SevenNet-l3i5 (machine-learned potential) predicts that Mg2Cd4TeSSe4 in C2/m (-1.5% biaxial strain in the (001) plane) has a lowest zone-center optical phonon frequency (negative if imaginary) of 39.87 cm^-1.